Computed values

SrAuZnSi₂(100) surface (I-4m2), 8.5 Å film by r²SCAN -> work function Φ 3.61 eV
Ti₂TaNbC₃(11-20) surface (R3m), 4.6 Å film by PBEsol -> work function Φ 3.65 eV
AgCu2Al (Pmmn), (100) surface, 12.9 Å film by GAM -> work function Φ 4.61 eV
fcc aluminum(001) surface, 10.0 Å film by rSCAN -> work function Φ 4.44 eV [expt.: work function = 4.41 eV (fcc, (001) face)]
PdAu3In2 (C2/m), (100) surface, 12.0 Å film by HSE06 -> work function Φ 4.37 eV
MgLaNi₂P₂(11-20) surface (P-3m1), 4.0 Å film by LDA -> work function Φ 3.74 eV
Y₅P₄S, (100) film, about 9 Å thick ({310} on the underlying cubic axes), with Sc for the outermost Y by HSE03 -> work function Φ 3.68 eV
Ru₂CoCuAl₄, (110) film, about 8 Å thick, with Ir for the outermost Al by PBEsol -> work function Φ 5.33 eV
MgPd₆Ga₈, (10-11) film, about 12 Å thick (on the ordered crystal's own axes), with Sn for the outermost Ga by LDA -> work function Φ 4.60 eV
Fe2Ni3Cu (P4/mmm), (110) surface, 3.5 Å film by PBEsol -> work function Φ 4.79 eV
Ti₂NbAl₉(001) surface (Immm), 11.5 Å film by HSE06 -> work function Φ 4.44 eV
Ni₂Zn₂Ge(10-10) surface (P-3m1), 3.4 Å film by HSE06 (remark: doubtful) -> work function Φ 4.33 eV
Ag5Cu (Amm2), (010) surface, 8.4 Å film by vdW-DF2 -> work function Φ 4.68 eV
RhAg₃Zn₄(110) surface (P4/mmm), 6.5 Å film by r²SCAN -> work function Φ 4.53 eV
TiMnSb(100) surface (P4/nmm), 8.1 Å film by BLYP (remark: doubtful) -> work function Φ 3.35 eV
HfPd₂Sn, (110) film, about 9 Å thick by HSE06 -> work function Φ 4.23 eV
Zr₂MoGe₆(001) surface (C222), 20.6 Å film by r2SCAN+SOC -> work function Φ 3.51 eV
Ba₃Ca₄(101) surface (I4/mmm), 9.2 Å film by BEEF-vdW -> work function Φ 2.73 eV
WMoCr, (100) film, about 9 Å thick (on the ordered crystal's own axes), with Fe for the outermost Cr by PBEsol -> work function Φ 4.11 eV
Ti2GaSi3 (Amm2), (010) surface, 7.1 Å film by r²SCAN -> work function Φ 4.04 eV
TaRh₂(001) surface (Cmcm), 9.7 Å film by LDA -> work function Φ 4.66 eV
Ni₃Bi₂Te₂(110) surface (C2/m), 11.3 Å film by HSE06 -> work function Φ 4.50 eV
SrMgAg₂Ga₂(11-20) surface (P-3m1), 9.0 Å film by mTASK -> work function Φ 3.17 eV
RaCoN₃(010) surface (C2/m), 6.7 Å film by PBEsol -> work function Φ 2.57 eV
Ta₄Rh₅In(110) surface (P4/mmm), 8.1 Å film by PBEsol -> work function Φ 4.56 eV
Ti3Nb3GeSi2 (P-62m), (10-10) surface, 5.9 Å film by r²SCAN -> work function Φ 3.96 eV
ScNiSn(110) surface (F-43m), 10.8 Å film by LDA -> work function Φ 3.79 eV
SnGe₈C(11-20) surface (R3m), 5.9 Å film by HSE06 -> work function Φ 4.40 eV
Mn₅ZnGa₂(100) surface (I4/mmm), 5.6 Å film by HSE06 (remark: doubtful) -> work function Φ 4.28 eV
HfZrAg(100) surface (I4mm), 4.8 Å film by HSE06 -> work function Φ 3.60 eV
Co₅Pd₃(11-20) surface (P3m1), 6.5 Å film by r²SCAN -> work function Φ 4.46 eV
Ti₂GaC(11-20) surface (R3m), 6.1 Å film by HSE06 -> work function Φ 2.86 eV